Computed values

- amorphous In-Ga-Zn-O (In:Ga:Zn = 1:3:6), Zn atom (bonded to 4 O; 3.95 Å from the defect) at interstitial H (charge -1; as a hydroxyl; nearest metals Ga at 2.4 Å, Zn at 2.6 Å, In at 2.7 Å, In at 2.7 Å and Zn at 3.0 Å): HSE06 on r2SCAN geometries (remark: such values missed their lab check; a learned potential made the glass; metals trap two of the electrons, and in HSE06 such forms are almost never as stable as charge +1) ⁶⁷Zn NMR quadrupolar coupling parameter C_Q 15.4 MHz
- glassy InGaZnO₄, Zn atom (bonded to 5 O; 3.42 Å from the defect) at interstitial H (charge -1; as H on metal; nearest metals Zn at 1.7 Å, Zn at 1.7 Å, Ga at 2.8 Å, Zn at 3.4 Å and Ga at 3.5 Å): DFT-r2SCAN (remark: such values missed their lab check; a learned potential made the glass; usually not the lowest form at this charge; includes a lasting rearrangement of the glass) ⁶⁷Zn NMR quadrupolar coupling parameter C_Q -24.6 MHz, electric field gradient asymmetry parameter 0.36